Calculated properties

Calculations on the band of the Hf-Cl stretch of Cl bonded to Hf (one mode per cell) at the reacting site before the step (O)2HfCl2* + H2O → (O)2HfCl(OH)* + HCl (earlier: HfCl4 binds at O-H and loses Cl as HCl, then the grafted group loses Cl as HCl to another O-H) on amorphous SiO<sub>2</sub> surface model (OH coverage = 4.1 nm⁻²) (A<sub>cell</sub> = 1.5 nm²) with PBEsol (remark: such values missed their lab check in r2SCAN+rVV10; one small patch, and a learned potential made the glass; less sure, as it couples to atoms that were held) yield a harmonic frequency of 393 cm⁻¹.

With rev-vdW-DF2, we obtain for the band of the antisymmetric Ru-C stretch of CH2 bonded to three Ru (mixed with the twist of CH2 bonded to three Ru; the higher in wavenumber of 2 such; one mode per cell) at the reacting site after the step Me* → CH2* + H* (earlier: Me is adsorbed alone) on bare Ru(0001) (1.0 nm² cell) (remark: such values missed their lab check in r2SCAN+rVV10; the product may have lower forms) a harmonic frequency of 370 cm⁻¹.

With r2SCAN+rVV10, we obtain for the band of the O-H stretch of weakly hydrogen-bonded OH bonded to two Zn (the higher in wavenumber of 2 such; one mode per cell) at the reacting site before the step O-MoO2Cl* + H2O → O-MoO2(OH)* + HCl (earlier: MoO2Cl2 binds at O-H and loses Cl as HCl) on amorphous InGaZnO<sub>4</sub> surface model (OH coverage = 6.9 nm⁻²) (A<sub>cell</sub> = 1.2 nm²) (remark: such values missed their lab check in r2SCAN+rVV10; one small patch, and a learned potential made the glass) a harmonic frequency of 3728 cm⁻¹ and a harmonic frequency ω of the deuterated analog (D for H) of 2715 cm⁻¹.

With r²SCAN, we obtain for a P-on-In antisite defect adjacent to a H interstitial defect in InP (charge +1, C3v symmetry, local vibrational mode: the 3rd highest of 9 found about its light atoms, 2-fold degenerate) (remark: further local modes may be missing) a harmonic vibrational frequency of 380 cm⁻¹ and a harmonic wavenumber for a supercell of 64 lattice sites with single-k-point sampling of 382 cm⁻¹.

With r2SCAN+rVV10, we obtain for the band of the C-H stretch of CH3 bonded to C (the lower in wavenumber of 2 such; one mode per cell) at the reacting site before the step Et* + H* → C2H6 (earlier: C2H6 dissociates at a bond to H) on clean Rh(111) (A<sub>cell</sub> = 1.0 nm²) (remark: such values missed their lab check in r2SCAN+rVV10) a harmonic frequency of 2760 cm⁻¹, a band position with Morse anharmonic correction of 2630 cm⁻¹ and a harmonic frequency ω of the deuterated analog (D for H) of 2013 cm⁻¹.

With PBEsol, we obtain for the band of the antisymmetric Si-C stretch of CH3 bonded to Si (mixed with the rock of CH3 bonded to Si; 2 modes per cell) at the reacting site after the step O-H* + SiMe3Cl → O-SiMe3* + HCl on hydroxylated m-HfO<sub>2</sub>(-111) surface (OH coverage: 2.3 nm⁻² terminal, 2.3 nm⁻² bridging) (A<sub>cell</sub> = 1.3 nm²) (remark: such values missed their lab check in r2SCAN+rVV10; the product may have lower forms) a mean harmonic wavenumber weighted by IR intensity of 659 cm⁻¹.

Calculations on the band of the symmetric B-Cl stretch of Cl bonded to B (mixed with the Si-B stretch of B bonded to two Cl and Si; the higher in wavenumber of 2 such; one mode per cell) at the reacting site after the step BCl3(g) → BCl2* + Cl* (at two bonded surface atoms (bare Si and bare Si)) on Si(110) surface with all other sites capped by H (A<sub>cell</sub> = 1.3 nm²) with PBEsol (remark: the product may have lower forms) yield a harmonic frequency of 832 cm⁻¹.

With RPBE at r2SCAN's lattice, we obtain for Mg on the Al site adjacent to a H interstitial defect in rhombohedral AlLaO<sub>3</sub> (charge -2, C1 symmetry, local vibrational mode: the 3rd highest of 3) (remark: may depend on the cell's size and k-points) a harmonic vibrational frequency of 1087 cm⁻¹.

Calculations on the band of the O-H stretch of weakly hydrogen-bonded OH bonded to Hf and two La (one mode per cell) at the reacting site after the step O-H* + HfCl4 → O-HfCl3* + HCl on hydroxylated hexagonal La<sub>2</sub>O<sub>3</sub>(0001) at a coverage of 10.0 OH per nm² (A<sub>cell</sub> = 1.2 nm²) with PBEsol (remark: such values missed their lab check in r2SCAN+rVV10; one of several forms of this termination; the product may have lower forms) yield a harmonic frequency of 3540 cm⁻¹.

Calculations on N on the O site adjacent to a vacancy on the Y sublattice in cubic Y<sub>2</sub>O<sub>3</sub> [Ia-3] (charge 0, C1 symmetry, local vibrational mode: the only one, mainly a stretch of O-N) with PBEsol at r2SCAN's lattice (remark: its lab check passed, but had no case like this) yield a harmonic vibrational frequency of 1444 cm⁻¹.

With PBEsol at r2SCAN's lattice, we obtain for N on the O site adjacent to Ti on the Zr site in monoclinic ZrO<sub>2</sub> [P2<sub>1</sub>/c] (charge +4, at a 3-fold site of O, C1 symmetry, local vibrational mode: the highest of 2, mainly a stretch of O-N) (remark: its lab check passed, but had no case like this) a harmonic vibrational frequency of 1128 cm⁻¹.

With PBEsol at r2SCAN's lattice, we obtain for In on Sn's site next to N on O's site in rutile SnO2 [P42/mnm] (charge +3, C1 symmetry, local vibrational mode: the highest of 2 found about its light atoms) (remark: its lab check passed, but had no case like this) a harmonic vibrational frequency of 1053 cm⁻¹.

Calculations on O on the Se site adjacent to O on the Se site in 2H-WSe<sub>2</sub> (2H polytype, at the measured lattice, charge 0, D3h symmetry, local vibrational mode: the 2nd highest of 4, shared by the defect's O and O) with r²SCAN yield a harmonic vibrational frequency of 500 cm⁻¹ and a harmonic mode frequency ω (¹⁸O/¹⁸O defect instead of ¹⁶O/¹⁶O) of 474 cm⁻¹.

With PBEsol, we obtain for the band of the scissor of NH2 bonded to Si (6 modes per cell) at the reacting site before the step N-H* + HfCl4 → N-HfCl3* + HCl on (10-10) face of beta-Si<sub>3</sub>N<sub>4</sub> carrying 4.5 NH<sub>2</sub> sites and 4.5 NH sites per nm² (A<sub>cell</sub> = 1.3 nm²) (remark: such values missed their lab check in r2SCAN+rVV10) a mean harmonic wavenumber weighted by IR intensity of 1514 cm⁻¹.

With PBEsol at r2SCAN's lattice, we obtain for a C self-interstitial in diamond (C) (charge -2, Cs symmetry, local vibrational mode: the 2nd highest of 3 found about its light atoms) (remark: the structure may be metastable in r2SCAN) a harmonic vibrational frequency of 1574 cm⁻¹.

Calculations on the band of the bend of CH bonded to two C and two Mo (mixed with the bend of CH bonded to two C and Mo; C-C stretch of CH bonded to two C and Mo; the 3rd highest in wavenumber of 5 such; one mode per cell) at the reacting site after the step C5H5* → C5H4* + H* (earlier: Cp is adsorbed alone) on bare Mo(110) (1.1 nm² cell) with PBEsol (remark: such values missed their lab check in r2SCAN+rVV10; the product may have lower forms) yield a harmonic frequency of 980 cm⁻¹.

With HSE06 at r2SCAN's lattice, we obtain for Si on the Ga site adjacent to Si on the Ga site in GaP (charge 0, Cs symmetry, local vibrational mode: the highest of 6, shared by the defect's Si and Si) (remark: the structure may be metastable in r2SCAN) a harmonic wavenumber for a supercell of 64 lattice sites with single-k-point sampling of 526 cm⁻¹.

With r²SCAN, we obtain for Si on the Al site adjacent to Zr on the Al site in AlN (charge 0, C1 symmetry, local vibrational mode: the only one, mainly a stretch of N-Si) (remark: may lie within the host's longitudinal optical band) a harmonic vibrational frequency of 931 cm⁻¹, an ω<sub>harm</sub> (defect ²⁸Si → ³⁰Si) of 925 cm⁻¹ and a harmonic frequency ω with nitrogen-15 substituted for one nitrogen-14 atom at a distance of 1.70 Å from the defect's silicon of 911 cm⁻¹.

Calculations on the band of the antisymmetric Cu-O stretch of O bonded to three Cu (2 modes per cell) at the reacting site after the step RuO4 → RuO3* + O* on bare Cu(111) (0.9 nm² cell) with r2SCAN+rVV10 (remark: such values missed their lab check in r2SCAN+rVV10; the product may have lower forms) yield a mean harmonic wavenumber weighted by IR intensity of 434 cm⁻¹.

Calculations on the band of the scissor of CH2 bonded to C and Ru (mixed with the C-C stretch of CH2 bonded to C and Ru; 2 modes per cell) at the reacting site after the step Ru(dmbd)(CO)3 → Ru(dmbd)(CO)2* + CO* (dmbd = 2,3-dimethylbutadiene) on bare Al(111) (1.1 nm² cell) with rev-vdW-DF2 (remark: such values missed their lab check in r2SCAN+rVV10; the product may have lower forms) yield a mean harmonic wavenumber weighted by IR intensity of 1462 cm⁻¹.

Calculations on a loss peak (mostly the Si-H stretch of SiH2 bonded to two Ge; the lower in wavenumber of 2 such) in the infrared difference spectrum (after less before, reacting groups only, field normal to the surface, 20 cm-1 line width) of the step Cl* + H* → HCl(g) (with both atoms from the first of two neighbouring top atoms that aren't dimerised (SiH-Cl and SiH-H); each site atom also has an outer H) on otherwise H-covered Ge(001)-2×1 with a top layer of Si (A<sub>cell</sub> = 2.6 nm²) with r2SCAN+rVV10 (remark: the product may have lower forms) yield a harmonic frequency of 2145 cm⁻¹.

With rev-vdW-DF2, we obtain for the band of the Ir-C stretch of CH3 bonded to Ir (one mode per cell) at the reacting site after the step GaMe3 → GaMe2* + Me* on bare Ir(111) (1.0 nm² cell) (remark: such values missed their lab check in r2SCAN+rVV10; the product may have lower forms) a harmonic frequency of 490 cm⁻¹.

Calculations on Al on the Ga site adjacent to a vacancy on the Ga sublattice in GaN (charge -1, C1 symmetry, local vibrational mode: the 3rd highest of 5, in a phonon gap) with RPBE at r2SCAN's lattice (remark: its lab check passed, but had no case like this) yield a harmonic vibrational frequency of 388 cm⁻¹.

With RPBE at r2SCAN's lattice, we obtain for Be on the Ga site adjacent to a vacancy on the As sublattice in CuAu-I ordered In<sub>0.5</sub>Ga<sub>0.5</sub>As [P-4m2] (In and Ga in alternate (001) planes (the real alloy is mostly random), charge +2, Cs symmetry, local vibrational mode: the 2nd highest of 3) a harmonic wavenumber for a supercell of 64 lattice sites with single-k-point sampling of 552 cm⁻¹.

Calculations on the band of the S-H stretch of weakly hydrogen-bonded SH2 bonded to Zn (the 4th highest in wavenumber of 4 such; one mode per cell) on zincblende ZnS(110) surface with one H<sub>2</sub>S adsorbed per surface Zn atom and 1/3 of the molecules dissociated to SH + H (A<sub>cell</sub> = 1.2 nm²) with PBEsol yield a harmonic frequency of 2163 cm⁻¹.

With PBEsol at r2SCAN's lattice, we obtain for interstitial O next to interstitial O in HfZrO4 [Pc] (polar orthorhombic phase, Hf and Zr in alternate (001) planes, charge +2, at a 3-fold site of O, C1 symmetry, local vibrational mode: the 2nd highest of 3, mainly a stretch of O-O) (remark: its lab check passed, but had no case like this; the structure may be metastable in r2SCAN) a harmonic wavenumber for a supercell of 96 lattice sites with single-k-point sampling of 889 cm⁻¹.

With PBEsol at r2SCAN's lattice, we obtain for a Ga-on-As antisite defect adjacent to a Li interstitial defect in GaAs (charge 0, Cs but nearly C3v symmetry, local vibrational mode: the highest of 4, mainly a stretch of Ga-Li) a harmonic wavenumber for a supercell of 64 lattice sites with single-k-point sampling of 396 cm⁻¹.

Calculations on the band of the symmetric W-C stretch of C bonded to O, Ru and three W (mixed with the Ru-C stretch of C bonded to O, Ru and three W; one mode per cell) at the reacting site after the step Ru(dmbd)(CO)3 → Ru(dmbd)(CO)2* + CO* (dmbd = 2,3-dimethylbutadiene) on bare W(110) (1.1 nm² cell) with PBEsol (remark: such values missed their lab check in r2SCAN+rVV10; the product may have lower forms) yield a harmonic frequency of 606 cm⁻¹.

With PBEsol, we obtain for O on S's site next to Ti on Mo's site in 2H-MoS2 [P63/mmc] (2H polytype, at the measured lattice, charge -1, Cs symmetry, local vibrational mode: the 3rd highest of 3, mostly of atoms other than the defect's O, in a phonon gap) (remark: its lab check passed, but had no case like this) a harmonic vibrational frequency of 259 cm⁻¹.

Calculations on the band of the symmetric C-H stretch of CH3 bonded to Al (2 modes per cell) at the reacting site after the step O-SiMe3* + AlMe3 → O-AlMe2* + SiMe4 (earlier: SiMe3(NMe2) binds at O-H and loses NMe2 as HNMe2) on hydroxyl-covered (0001) face of alpha-Al<sub>2</sub>O<sub>3</sub> with 15.3 bridged OH groups/nm² (A<sub>cell</sub> = 1.4 nm²) with rev-vdW-DF2 (remark: such values missed their lab check in r2SCAN+rVV10; the product may have lower forms) yield a mean harmonic wavenumber weighted by IR intensity of 2896 cm⁻¹.

With PBEsol at r2SCAN's lattice, we obtain for N on the Te site adjacent to a vacancy on the Te sublattice in ZnTe (charge +1, Cs symmetry, local vibrational mode: the highest of 6 found about its light atoms, mainly a stretch of Zn-N) (remark: the structure may be metastable in r2SCAN; further local modes may be missing) a harmonic wavenumber for a supercell of 64 lattice sites with single-k-point sampling of 557 cm⁻¹.

With r2SCAN+rVV10, we obtain for a gain peak (mostly the Si-H stretch of SiH bonded to two Ge and Si) in the infrared difference spectrum (after less before, reacting groups only, field normal to the surface, 20 cm-1 line width) of the step PH3(g) → PH2* + H* (at the two atoms of one dimer (bare Si and bare Si)) on Si<sub>0.25</sub>Ge<sub>0.75</sub>(001)-2×1 (clean) (A<sub>cell</sub> = 2.5 nm²) (remark: the product may have lower forms) a harmonic frequency of 2161 cm⁻¹.